gas-phase reaction In(NHMe)3 → InH(NHMe)2 + HN=CH2 / transition-state theory on CCSD(T)//PBE0-D3(BJ) (remark: not checked against measurements) / log10 of the high-pressure rate constant in s⁻¹ (200 °C): -5.8 / log10 of the high-pressure rate constant in s⁻¹ (300 °C): -2.5 / log10 of the high-pressure rate constant in s⁻¹ (400 °C): -0.2
amorphous-phase InGaZnO₄, O atom (bonded to 1 In, 1 Ga and 1 Zn; 3.26 Å from the defect) at an O vacancy (charge +2; the missing O was bonded to 2 In, 1 Ga and 1 Zn; nearest metals Ga at 2.1 Å, In at 2.4 Å, Zn at 2.6 Å, In at 2.8 Å and Zn at 3.2 Å) / r²SCAN (remark: not checked against measurements; a learned potential made the glass; includes a lasting rearrangement of the glass; without the cell's charged background, about 0.2 eV higher per unit of positive charge; with the core hole its sign may differ) / initial-state O 1s binding-energy shift (relative to its element's mean in the defect-free film): -0.11 eV / initial-state O 1s binding-energy shift (relative to the same atom without the defect): 0.34 eV
amorphous Al₂O₃ film surface with an areal OH density of 7.2/nm², reaction MoF6 → MoF5* + F* at a full inhibitor layer of butylphosphonic acid (bound by BuPO3H2 + OH* → PC4H10O3* + H2O; 5.4 per nm²), less one molecule per cell,, surface cell area 1.11 nm², p = 10 Pa / transition-state theory on HSE06-D3(BJ)//r2SCAN+rVV10 (remark: not checked against measurements; a higher saddle may lie on the way; an unconfirmed saddle; one patch of a glass that a learned potential made; the product can fall back, so it assumes a further step that takes 1 s; the reference layer relaxed to a lower form; the slab has a lower form; with estimated vibrations) / log10 of the net rate per site in s⁻¹, ignoring competing reactions (250 °C): -6.5 / log10 of the net rate per site in s⁻¹, ignoring competing reactions (400 °C): -6.4 / log10 of the net rate per site in s⁻¹, ignoring competing reactions (550 °C): -7.5
amorphous In-Ga-Zn oxide (In:Ga:Zn = 2:1:1), O atom (of a hydroxyl; neighbours In at 2.13 Å (which has 5 O), In at 2.27 Å (6 O); H at 0.969 Å; 0.97 Å from the defect) at interstitial H (charge -1; as a hydroxyl; nearest metals In at 2.6 Å, In at 2.7 Å, Zn at 2.8 Å, Ga at 2.8 Å and Zn at 3.2 Å) / LAK on r2SCAN geometries (remark: such values missed their lab check; a learned potential made the glass; it may ionize in a larger cell; metals trap two of the electrons, and in HSE06 such forms are almost never as stable as charge +1; the sign means little, as η is near 1) / quadrupole coupling C_Q of ¹⁷O: 6.95 MHz / field-gradient asymmetry η: 0.94
bare Ru(0001) versus methylated amorphous SiO₂ (a model of SiOCH), with 2.8 Si-CH₃ and 1.4 OH per nm², initial uptake of bis(ethylcyclopentadienyl)ruthenium after the inhibitor butylamine (100 Pa; a layer with a one-molecule gap in each cell wherever it stays), precursor pressure of 10 Pa / transition-state theory on optB88-vdW//r2SCAN+rVV10 (no better than guessing on published processes) (remark: r2SCAN+rVV10 missed its lab check on sticking probabilities; first steps on ideal surfaces, not a film's selectivity; one patch of a glass that a learned potential made; the limits are for a further step that takes 1 s or no time; the slab may have a lower form; this approach missed its lab check on selectivity; uptake on Ru(0001) may be too high; uptake on SiOCH may be too high) / lower limit of log10 of the uptake rate on Ru(0001) over that on SiOCH (150 °C): 14.4 / upper limit of log10 of the uptake rate on Ru(0001) over that on SiOCH (150 °C): 18.1
free-standing (100) film of 3 cation layers cut from body-centred tetragonal (P42/mnm) ZnO, orientation given in the axes of a 5.5 × 5.5 × 3.3 Å cell, both faces clean / r2SCAN+rVV10 (remark: not checked against measurements) / mean bond length in cation layer 1 (counted from the surface, mean of both faces): 1.914 Å / mean bond length in cation layer 2 (counted from the surface, mean of both faces): 1.952 Å
(0001) surface of β-Si₃N₄ covered by 6.0 NH₂ and 6.0 NH per nm², reaction N-BCl2* + NH3 → N-BCl(NH2)* + HCl (co-reactant's ligand exchange; following N-H* + BCl3 → N-BCl2* + HCl; the grafted B is bonded to one NH of the surface), periodic surface cell, 1.50 nm² / r2SCAN+rVV10 (remark: this method missed its lab check on barriers) / activation barrier (from the adsorbed state): 0.36 eV / transition-state energy (relative to the separated reactants): -0.56 eV / reverse barrier (from the adsorbed products): 0.68 eV / overall barrier (largest rise from any state to a later one, desorption included): 1.18 eV
O-deficient, Ba-doped monoclinic HfO₂ (P21/c), 3.12% of cation sites holding Ba and 1.56% of O sites empty for charge neutrality, on a (111) polar-phase template at -2% epitaxial strain, in its own energetically favored orientation, one Hf₃₁BaO₆₃ quasirandom configuration / GGA-PBEsol (remark: not checked against measurements; the monoclinic phase is strongly distorted) / computed band gap (counting any defect levels): 4.14 eV